DFT results

* Sr₂(CN₂)F₂ in P3̄m1: the RPA on formation and cohesion (on r2SCAN's orbitals) cohesive energy by the RPA 5.31 eV per atom, formation energy by the RPA -2.29 eV per atom
* ScNi₅ in P6/mmm: DFT (r2SCAN) bulk modulus 178 GPa